Simulation summary

The reaction O-H* + O-Ti(OH)3* → (O)2Ti(OH)2* + H2O (condensation; following O-H* + TiCl4 → O-TiCl3* + HCl and then O-TiCl3* + H2O → O-TiCl2(OH)* + HCl and then O-TiCl2(OH)* + H2O → O-TiCl(OH)2* + HCl and then O-TiCl(OH)2* + H2O → O-Ti(OH)3* + HCl; the grafted Ti is bonded to one O and two OH of the surface) on hydroxylated α-Al₂O₃(0001) slab carrying 15.3 bridging OH groups per square nanometre (1.37 nm² supercell) was studied in HSE06-D3(BJ)//r2SCAN+rVV10, where its theoretical electronic gap of the thin slab model with its surface states prior to the reaction step equals 5.56 eV, its highest occupied level of the slab relative to the vacuum level before the reaction equals -6.76 eV, its lowest unoccupied orbital energy of the unreacted slab on the vacuum scale equals -1.20 eV, its theoretical thin-slab band gap including surface states at the transition state equals 5.25 eV, its theoretical final-state band gap E_g of the thin slab (with surface states, without any gas-phase product) equals 5.70 eV and its energy of the slab's highest occupied state with respect to vacuum after reaction and desorption of any gaseous byproduct equals -6.88 eV.

Within PBEsol ΔSCF on r2SCAN+rVV10 geometries, an O atom (bonded to H and C, and to Ti of the surface) of intact adsorbed EtOH on clean (101) face of TiO₂ in the anatase structure (surface concentration Γ = 0.86 nm⁻²) is found to have an O 1s core-level binding energy (CLBE, from the surface's pre-adsorption vacuum level, aligned to one measured peak) of 538.82 eV and an O 1s binding energy shift relative to the substrate peak of 3.15 eV.

the reaction CH3N(CH3)NH* → N(CH3)2* + NH* on Hf/N-terminated HfN(100) was studied in optB88-vdW//rev-vdW-DF2 (remark: the same calculation in rev-vdW-DF2 missed its lab check), where its activation barrier relative to the adsorbed reactant equals 0.70 eV.

Within r2SCAN with semicore states, a Ga atom (bonded to 5 O at 1.83 to 2.01 Å) in amorphous In-Ga-Zn-O (In:Ga:Zn = 1:2:1) (defect-free quenched configuration #8) (remark: such values missed their lab check; a learned potential made the glass) is found to have a ⁷¹Ga quadrupole coupling constant (C_Q) of -8.8 MHz.

The etch step (*As)2(*AsF)GaF → the surface without it + GaF(g) (GaF leaving; once the site has reacted with 1 F2) on unpassivated GaAs(110) surface (1.35 nm² surface cell) was studied in HSE06-D3(BJ)//r2SCAN+rVV10 (remark: a structure isn't fully relaxed; it's only for a move to another site; its electronic state is in doubt; its k-points omit Γ, so the gap may be too wide; the saddle may be that of another motion), where its theoretical band gap of the thin slab at the transition state, including surface states equals 0.39 eV.

The Mg–N complex (Mg_Zr–N_O) in monoclinic zirconia [P2₁/c, No. 14] (q = 0, 3-coordinate O site, point group C1) was studied in r²SCAN, where its nitrogen–oxygen bond distance in the defect center equals 1.376 angstrom and its total spin moment m_spin equals 1 Bohr magnetons.

Within LAK on r2SCAN geometries, an In atom (neighbours O at 2.09, 2.14, 2.14, 2.17 and 2.26 Å; nearest metal Ga at 3.07 Å; 6.3 Å from the defect) at an O vacancy holding one H (charge 0; as H on metal; the missing O was bonded to 2 In and 2 Ga; nearest metals Ga at 1.8 Å, In at 2.0 Å, In at 2.3 Å, Ga at 2.5 Å and Ga at 3.7 Å) in amorphous In-Ga oxide (In:Ga = 1:2) (remark: a learned potential made the glass; it may ionize in a larger cell; this form is never the stable one in HSE06) is found to have an integrated s spin density within the atom's PAW sphere of 0.002 electrons, an α minus β p-electron population in the atom's PAW sphere of 0.000 electrons and a d component of the site-projected spin magnetisation (PAW sphere) of 0.000 electrons.

Within r²SCAN, an O atom (bonded to 3 In and 1 Ga; 3.80 Å from the defect) at interstitial H (charge -1; as H on metal; nearest metals In at 1.8 Å, Ga at 1.9 Å, In at 2.5 Å, Zn at 2.6 Å and In at 3.2 Å) in amorphous In-Ga-Zn oxide (In:Ga:Zn = 2:3:1) (remark: not checked against measurements; a learned potential made the glass; usually not the lowest form at this charge; without the cell's charged background, about 0.2 eV higher per unit of positive charge; with the core hole its sign may differ) is found to have an O 1s binding energy shift in the initial-state approximation, relative to the O mean in the pristine film of 0.99 eV and an initial-state O 1s core-level shift (CLS) from the same atom's binding energy in the pristine structure of 0.01 eV.

Within transition-state theory on r2SCAN+rVV10, one He atom in vitreous Sc₂O₃ (remark: not checked against measurements; a learned potential made the glass; uncertain by an order of magnitude or more; a real film may be far more permeable; in some cells a lower path may be missing) is found to have a log₁₀[P/(mol m⁻¹ s⁻¹ Pa⁻¹)] for the dilute gas at 25 °C, 5-cell median of -43.0, a log₁₀[P/(mol m⁻¹ s⁻¹ Pa⁻¹)] for the dilute gas at 200 °C, 5-cell median of -32.1 and a log₁₀[P/(mol m⁻¹ s⁻¹ Pa⁻¹)] for the dilute gas at 400 °C, 5-cell median of -26.6.

Within r²SCAN, N bound to the Ru vacancy in ruthenium dioxide [P4₂/mnm, No. 136] (N coordinated to 1 O, one O atom shifted from its own site onto the Ru sublattice) (remark: run without spin, though r2SCAN would give the crystal moments; rough, from a coarse k-mesh) is found to have an Ω_rel of 2.1 Å³.

Within RPBE at r2SCAN's lattice, the Si–Zn complex (Si_Ga–Zn_Ga) in β-gallium oxide (charge 0, at a 4-fold site of Ga, C1 symmetry, local vibrational mode: the 3rd highest of 4, mainly a stretch of O-Si) (remark: its lab check passed, but had no case like this; may lie within the host's longitudinal optical band) is found to have a harmonic wavenumber ν̃ of 844 1/cm.

Within HSE06 on r2SCAN geometries, an O atom (bonded to 2 In and 1 Zn; 3.62 Å from the defect) at interstitial H (charge +1; as a hydroxyl; nearest metals Ga at 2.3 Å, Zn at 2.3 Å, Ga at 2.4 Å, Ga at 2.5 Å and In at 2.8 Å) in amorphous In-Ga-Zn-O (In:Ga:Zn = 1:4:1) (remark: such values missed their lab check; a learned potential made the glass) is found to have a ¹⁷O QCC (C_Q) of 5.26 MHz.

Within DD-PBE0 on HSE06 geometries, Co on Hf's site in HfZrO4 [Pc] (polar orthorhombic phase, Hf and Zr in alternate (001) planes, charge -3, spin 1, about C1 symmetry, nucleus: Co with 3 O at 2.02 to 2.09 Å, part of the defect and with the most spin) (remark: transition-metal guests' couplings missed their lab check; the orbital term is left out, and may be large) is found to have an A_iso(⁵⁹Co) of -217 MHz and a ⁵⁹Co anisotropic HFCC T (A_∥ = a_iso + 2T) of 25.1 MHz.

Li-Ta codoped zincblende GaN with 16.7% and 16.7% of the cations replaced, respectively (0 GPa, Ga₃₂Li₈Ta₈N₄₈ quasirandom supercell, single configuration) was studied in GGA-PBEsol (remark: not checked against measurements), where its energy referenced to the wurtzite polymorph equals -23.6 meV per formula unit.

The Ag–H complex (Ag_Si–Hᵢ) in silicon (charge 0, spin 1, about C3v symmetry, nucleus: Si with 4 Si at 2.35 to 2.36 Å, 5.8 Å from the atom with the most spin, mean of 6 alike) was studied in PBEsol on HSE06 geometries (remark: not fully relaxed; the isotropic part lacks core polarization), where its ²⁹Si Fermi contact term equals -4.21 MHz and its axial component b of the ²⁹Si hyperfine tensor (A∥ = a + 2b) equals -1.10 MHz.

Within harmonic transition-state theory on RPBE//rev-vdW-DF2, the reaction IrCl(CO)3* → IrCl(CO)2* + CO* on Ir(111) precovered with 21.3 B per nm² (1.03 nm² cell) (remark: the barrier may be too high, as the path starts above the reactants' lowest state; the search may have missed a lower arrangement of the layer; may be too fast, as any rise to the separated fragments isn't counted) is found to have a log10 of the reactive sticking coefficient at 300 °C of -2.7.

Within r2SCAN on HSE06 geometries, N on O's site next to P on Si's site in HfSiO4 [I41/amd] (charge +1, spin 1/2, about Cs symmetry, nucleus: O with 1 Si at 1.63 Å and 2 Hf at 2.11 to 2.31 Å, 2.8 Å from the atom with the most spin, mean of 2 alike) (remark: in a test radical the isotropic part was over 25% off the all-electron value) is found to have an isotropic part of the ¹⁷O hyperfine tensor of -8.41 MHz and a ¹⁷O anisotropic hfi parameter (A∥ − a)/2 of -4.83 MHz.

heavily doped CdTe (F-43m) with 3.12% substitution of Te by Sb ([Sb] = 4.5×10²⁰ cm⁻³) (periodic impurity array (q = 0), undoped r2SCAN+rVV10 latt. params., w/o SOC) was studied in r²SCAN (remark: not checked against measurements), where its Fermi level depth below the valence band maximum (undoped host, rigid-band approximation, same hole concentration) equals 0.126 eV and its density of states at the Fermi energy for a rigid-band model of the pristine host with equal hole density equals 5.4e+21 per eV per cm³.

the dissociation of adsorbed Al(CH₃)₃Cl into adsorbed Al(CH₃)₂Cl and CH₃ on the Al-terminated Ni₂Al₃(101̄1) surface was studied in harmonic transition-state theory on r2SCAN+rVV10//rev-vdW-DF2 (remark: the same calculation in rev-vdW-DF2 missed its lab check on barriers; no saddle, as the path falls straight to the products), where its log10 of the forward rate constant in s⁻¹ at 200 °C equals 10.9, its log10 of the forward rate constant in s⁻¹ at 300 °C equals 10.9, its log10 of the forward rate constant in s⁻¹ at 400 °C equals 10.9 and its log10 of the reverse rate constant in s⁻¹ at 300 °C, per site at unit coverages equals 3.8.

The P–F complex (P_N–Fᵢ) in gallium nitride (charge +1, Cs symmetry, local vibrational mode: the 2nd highest of 4, mainly a stretch of Ga-P, in a phonon gap) was studied in r²SCAN, where its mode kinetic energy fraction on the defect P equals 0.62, its mode kinetic energy fraction on the defect F equals 0.12, its kinetic energy fraction of the mode localized on a Ga neighbor at 2.20 Å from the defect P equals 0.12, its kinetic energy fraction of the mode localized on a Ga neighbor at 2.21 Å from the defect P equals 0.03, its kinetic energy fraction of the mode localized on a Ga neighbor at 2.22 Å from the defect P equals 0.03 and its polar angle θ of the displacement relative to c (defect P) equals 74 degrees.

An ordered monolayer of the amine C10H6F17N (R-NH2 → RNH2*, R = 1H,1H,2H,2H-perfluorodecyl) on pristine (111) facet of Rh (1-molecule cell, 2.3 molecules/nm²) was studied in r2SCAN+rVV10 on rev-vdW-DF2 geometries (remark: not checked against measurements), where its energy change per molecule on reaction of the gas with the uncoated surface (negative if energy is released) equals -2.28 eV and its WF of the uncoated surface equals 5.24 eV.

Within harmonic transition-state theory on optB88-vdW//rev-vdW-DF2, CH₃CHCH₂* → CH₂CHCH₂* + H* on Al/Rh-terminated RhAl(110) with 5.9 preadsorbed Al(CH₃) per nm² (surface cell area 1.01 nm²) (remark: the same calculation in rev-vdW-DF2 missed its lab check on clean surfaces' barriers; the layer rearranges into a higher form than its reference, and a lower one may exist) is found to have a log10 of the forward rate constant in s⁻¹ at 200 °C of -16.1, a log10 of the forward rate constant in s⁻¹ at 300 °C of -11.4, a log10 of the forward rate constant in s⁻¹ at 400 °C of -8.2 and a decadic logarithm of the reactive sticking coefficient at 300 °C in the absence of blocking by the layer of -24.5.

The reaction Zn(C2H5)2(g) → ZnC2H5* + C2H5* (dissociative adsorption; ZnC2H5 goes to the P atom and C2H5 to the In atom) at two bonded surface atoms (bare In and bare P) on bare (110) face of InP (1.47 nm² supercell) was studied in r2SCAN+rVV10 (remark: its k-points omit Γ, so the gap may be too wide), where its highest occupied level of the slab relative to the vacuum level before the reaction equals -5.61 eV and its lowest unoccupied orbital energy of the unreacted slab on the vacuum scale equals -3.66 eV.

The reaction H(g) → H(surface) on β-Si₃N₄(101̄0) slab, initially unpassivated, carrying adsorbed hydrogen at an areal density of 9.1 atoms/nm² (1.32 nm² surface cell) was studied in HSE06//r2SCAN+rVV10 (remark: not checked against measurements; a rebuilt layer, which a real surface needn't reach), where its mean ΔE_rxn from zero up to this coverage equals -3.85 eV.